rhombohedral perovskite LaAlO$_3$, calcium-fluorine pair (Ca$_{\mathrm{La}}$–F$_{\mathrm{O}}$), lowest-energy structure taken separately for each charge | DD-r2SCAN (remark: rough, as the host's stress is far from linear; the supercell may bias an open shell's anisotropy; depends on the cell's size; not checked against measurements) | slope of the formation energy with tensile biaxial strain in the (001) plane (charge +1, Fermi level at the valence band top): 170 meV/% | slope of the formation energy with tensile strain under uniaxial stress along [100] (charge +1, Fermi level at the valence band top, minimum over orientations): 2 meV/% | slope of the formation energy with tensile strain under uniaxial stress along [100] (charge +1, Fermi level at the valence band top, maximum over orientations): 89 meV/%
wurtzite GaN [P63mc], Cd on Ga's site next to Mg on Ga's site, in its lowest form at each charge | DD-r2SCAN (remark: not checked against measurements) | relaxation volume (charge 0): 11.9 Å³ | slope of the formation energy with tensile biaxial strain in the (001) plane (charge 0): -276 meV/% | slope of the formation energy with tensile strain under uniaxial stress along [100] (charge 0, minimum over orientations): -129 meV/% | slope of the formation energy with tensile strain under uniaxial stress along [100] (charge 0, maximum over orientations): -75 meV/%
cubic Y2O3 [Ia-3], Co on Y's site, on the Y site with 6 O neighbours at a mean 2.28 Å, net spin 6 μB at charge +2 and 5 μB at charge +1, in a metastable form at charge +1 | DD-r2SCAN (remark: the same atoms are lower as another defect; the spin is unsure; a lower electronic state was found; the host also self-traps holes; such barriers missed their lab check, and real ones can be far lower) | Marcus capture barrier (hole capture at charge +1): 0.00 eV
m-ZrO$_2$, cobalt interstitial migration, path: the lowest for long-range travel along one line, charge +2 | r2SCAN (remark: a change of spin could lower the barrier; a rival form or path lies close; the supercell may bias an open shell's anisotropy; not checked against measurements) | migration barrier at a hydrostatic volume change of -1.5%: 3.308 eV | migration barrier at a hydrostatic volume change of +1.5%: 3.126 eV | migration barrier at -2% biaxial strain in the (001) plane: 3.400 eV | migration barrier at +2% biaxial strain in the (001) plane: 3.023 eV | migration barrier at -1% strain under uniaxial stress along [100]: 3.215 eV | migration barrier at +1% strain under uniaxial stress along [100]: 3.240 eV
4H-SiC, substitutional fluorine on the carbon site paired with substitutional vanadium on the silicon site, 4H polytype, charge -1, spin 3/2, on the hexagonal site of Si and the quasi-cubic site of C, about Cs symmetry, nucleus: V with 1 F at 1.97 Å and 3 C at 2.04 to 2.13 Å, part of the defect and with the most spin | r2SCAN on HSE06 geometries (remark: not checked against measurements) | quadrupole coupling eQVzz/h of ⁵¹V: 6.55 MHz
amorphous Al$_2$O$_3$/amorphous In$_3$GaZn$_2$O$_8$ heterostructure, O atom (bonded to 3 Al at 1.76 to 1.90 Å; 3.4 Å from the defect's centre; 3.4 Å into the amorphous Al2O3 from the interface) at an O vacancy (charge 0; 2.1 Å into the amorphous Al2O3 from the interface) in a stack | HSE06 ΔSCF (remark: atoms' shifts narrowly missed their lab check; one small model of the interface) | core-level O 1s binding-energy shift (relative to the mean line inside the amorphous Al2O3 without the defect): -0.61 eV
TaSi$_2$ [P6$_2$22], indium diffusion by exchange with a vacancy, occupying the Si lattice site, associated with a missing Si atom | optB86b-vdW on r2SCAN geometries (remark: the same calculation in r2SCAN missed its lab check) | activation energy of diffusion at a fixed vacancy concentration: 0.67 eV
c-Si, substitutional nickel dopant, charge state -1, 1 unpaired electron | HSE06 (remark: rough, as its electronic state depends on the k-points) | distance from Ni to Si (the 3 nearest Si): 2.24 Å | stretching force constant between Ni and Si (the 3 nearest Si): 6.7 eV/Å² | distance from Ni to Si (the 4th nearest Si): 2.24 Å | stretching force constant between Ni and Si (the 4th nearest Si): 7.5 eV/Å²